{"compound": "amorphous InGaZnO4", "system": "O atom (of a hydroxyl; neighbours Zn at 2.00 Å (which has 5 O), Zn at 2.07 Å (4 O), In at 2.16 Å (6 O); H at 0.994 Å; 0.99 Å from the defect) at interstitial H (charge +1; as a hydroxyl; nearest metals Zn at 2.3 Å, Zn at 2.4 Å, Zn at 2.5 Å, In at 2.5 Å and In at 2.7 Å)", "method": "LAK with a full core hole on r2SCAN geometries", "remark": "such values missed their lab check; a learned potential made the glass", "O K-edge absorption onset shift relative to the same atom without the defect [eV]": 2.33, "shift of the intensity-weighted mean energy of the O K-edge absorption vs. the same atom with the defect absent [eV]": 1.17}